Task: estimate the r²SCAN ΔSCF on r²SCAN+rVV10 geometries result for a Cl atom (in C2H6ClSi; bonded to Si, and to Zr of the surface) of reacted SiMe2Cl2 (split into C2H6ClSi (on O and Zr) and Cl (on Zr)) on ZrO$_2$($\bar{1}$11) (monoclinic, clean surface) (at a coverage of 0.75/nm²) (remark: not checked against measurements; other products may be lower).
Answer: core-level Cl 2p3/2 binding-energy shift (relative to Cl bonded to Si in gaseous SiMe2Cl2) -0.78 eV, initial-state part of the Cl 2p3/2 shift (relative to Cl bonded to Si in gaseous SiMe2Cl2) 0.55 eV and final-state (screening) part of the Cl 2p3/2 shift (relative to Cl bonded to Si in gaseous SiMe2Cl2) -1.33 eV

Task: estimate the r²SCAN ΔSCF on r²SCAN+rVV10 geometries result for a Cl atom (bonded to Mo, and to Pd of the surface; one of 2 alike) of intact adsorbed MoO2Cl2 on bare (111)-oriented palladium surface (at a coverage of 0.95/nm²) (remark: not checked against measurements; at best metastable, as a reacted form is lower).
Answer: core-level Cl 2p3/2 binding-energy shift (relative to Cl bonded to Mo in gaseous MoO2Cl2, after adding the adsorbate-free surface's work function) -3.09 eV, initial-state part of the Cl 2p3/2 shift (relative to Cl bonded to Mo in gaseous MoO2Cl2, after adding the adsorbate-free surface's work function) -0.13 eV and final-state (screening) part of the Cl 2p3/2 shift (relative to Cl bonded to Mo in gaseous MoO2Cl2, after adding the adsorbate-free surface's work function) -2.96 eV

Task: estimate the HSE06 ΔSCF on r²SCAN+rVV10 geometries result for a Cl atom (in Cl5W; bonded to W, and to Hf of the surface) of reacted WCl6 (split into Cl5W (on Hf and O) and Cl (on Hf)) on hydroxylated m-HfO$_2$($\bar{1}$11) slab with 2.3 singly coordinated and 2.3 bridge-bonded OH groups per nm² of surface (at a coverage of 0.76/nm²) (remark: not checked against measurements; other products may be lower).
Answer: core-level Cl 2p3/2 binding-energy shift (relative to Cl bonded to W in gaseous WCl6) -1.63 eV

Q: What does RPBE ΔSCF on r²SCAN+rVV10 geometries give for a Cl atom (in Cl4Ta; bonded to Ta, and to Co of the surface; one of 2 alike) of the adsorbed product of the step TaCl5 → TaCl4* + Cl* on bare (0001)-oriented cobalt surface (at a coverage of 1.19/nm²) (remark: not checked against measurements; the product may have lower forms)?
A: The core-level Cl 2p3/2 binding-energy shift (relative to Cl bonded to Ta in gaseous TaCl5, a mean over 5 such atoms, after adding the adsorbate-free surface's work function) is -2.31 eV.

Task: estimate the r²SCAN ΔSCF on r²SCAN+rVV10 geometries result for a Cl atom (bonded to Hf; one of 4 alike) of intact adsorbed HfCl4 on Si0.5Ge0.5(100), with OH on each dimer's Si and H on its Ge, on alternate sides of the row (coverage 0.82 per nm²) (remark: not checked against measurements; one random arrangement of the alloy).
Answer: core-level Cl 2p3/2 binding-energy shift (relative to Cl bonded to Hf in gaseous HfCl4) -2.04 eV, initial-state part of the Cl 2p3/2 shift (relative to Cl bonded to Hf in gaseous HfCl4) -0.83 eV and final-state (screening) part of the Cl 2p3/2 shift (relative to Cl bonded to Hf in gaseous HfCl4) -1.21 eV

Q: What does r²SCAN ΔSCF on r²SCAN+rVV10 geometries give for a Cl atom (bonded to Ta, and to Ir of the surface; one of 2 alike) of intact adsorbed TaCl5 on Ir(111)-(2×2)-O (θ = 1/4, fcc sites) (at a coverage of 0.98/nm²) (remark: not checked against measurements; at best metastable, as a reacted form is lower; a bond of the surface opens)?
A: The core-level Cl 2p3/2 binding-energy shift (relative to Cl bonded to Ta in gaseous TaCl5, a mean over 5 such atoms, after adding the adsorbate-free surface's work function) is -2.40 eV, the initial-state part of the Cl 2p3/2 shift (relative to Cl bonded to Ta in gaseous TaCl5, a mean over 5 such atoms, after adding the adsorbate-free surface's work function) is -0.02 eV and the final-state (screening) part of the Cl 2p3/2 shift (relative to Cl bonded to Ta in gaseous TaCl5, a mean over 5 such atoms, after adding the adsorbate-free surface's work function) is -2.38 eV.

Q: What does r²SCAN ΔSCF on r²SCAN+rVV10 geometries give for a Cl atom (bonded to Mo; Cl-Mo 2.42 Å) of intact adsorbed MoO2Cl2 on bare (110) face of InP (at a coverage of 0.68/nm²) (remark: not checked against measurements; less sure, as electrons probably drifted into a level that the hole pulls down)?
A: The core-level Cl 2p3/2 binding-energy shift (relative to Cl bonded to Mo in gaseous MoO2Cl2) is -3.46 eV and the final-state (screening) part of the Cl 2p3/2 shift (relative to Cl bonded to Mo in gaseous MoO2Cl2) is -2.00 eV.

Task: estimate the HSE06 ΔSCF on r²SCAN+rVV10 geometries result for a Cl atom (bonded to W; Cl-W 2.29 Å) of intact adsorbed WOCl4 on clean α-Al$_2$O$_3$(0001) surface (at a coverage of 0.73/nm²) (remark: not checked against measurements; partly dissociated, with a bond stretched by over 18%; at best metastable, as a reacted form is lower; a bond of the surface opens; less sure, as electrons probably drifted into a level that the hole pulls down).
Answer: core-level Cl 2p3/2 binding-energy shift (relative to Cl bonded to W in gaseous WOCl4) -1.47 eV

Task: estimate the r²SCAN ΔSCF on r²SCAN+rVV10 geometries result for a Cl atom (bonded to Ti; one of 3 alike) of intact adsorbed TiCl4 on clean Ge(100)-p(2×2) with buckled dimers (at a coverage of 0.78/nm²) (remark: not checked against measurements).
Answer: core-level Cl 2p3/2 binding-energy shift (relative to Cl bonded to Ti in gaseous TiCl4) -2.98 eV, initial-state part of the Cl 2p3/2 shift (relative to Cl bonded to Ti in gaseous TiCl4) -0.93 eV and final-state (screening) part of the Cl 2p3/2 shift (relative to Cl bonded to Ti in gaseous TiCl4) -2.05 eV

Task: estimate the HSE06 ΔSCF on r²SCAN+rVV10 geometries result for a Cl atom (in Cl3Si; bonded to Si; one of 3 alike) of reacted SiCl4 (split into Cl3Si (on O) and Cl (on Zn)) on wurtzite ZnO(10$\bar{1}$0) bearing 11.9 F per nm² after fluorination (at a coverage of 0.75/nm²) (remark: not checked against measurements; the surface is metastable, as it has a lower form; other products may be lower).
Answer: core-level Cl 2p3/2 binding-energy shift (relative to Cl bonded to Si in gaseous SiCl4) 0.18 eV

Task: estimate the HSE06 ΔSCF on r²SCAN+rVV10 geometries result for a Cl atom (in C3H7Cl2Si; bonded to Si, and to Cu of the surface) of reacted Si(nPr)Cl3 (split into C3H7Cl2Si (on Cu and O) and Cl (on Cu)) on bare (111) face of Cu$_2$O (at a coverage of 0.81/nm²) (remark: not checked against measurements; another termination may be more stable; the surface is metastable, as it has a lower form; includes a rearrangement of the slab; other products may be lower).
Answer: core-level Cl 2p3/2 binding-energy shift (relative to Cl bonded to Si in gaseous Si(nPr)Cl3) -0.50 eV

Q: What does RPBE ΔSCF on r²SCAN+rVV10 geometries give for a Cl atom (bonded to W, and to Ta of the surface; Cl-W 2.51 Å, Cl-surface Ta 2.46 Å; one of 2 alike) of intact adsorbed WCl5 on distorted form of the adsorbate-free c-TaN(100) surface (at a coverage of 0.65/nm²) (remark: not checked against measurements; the thin slab distorts; the surface is metastable, as it has a lower form; the slab is probably too thin, so it may be 0.4 eV off)?
A: The core-level Cl 2p3/2 binding-energy shift (relative to Cl bonded to H in gaseous HCl, after adding the adsorbate-free surface's work function) is -4.94 eV.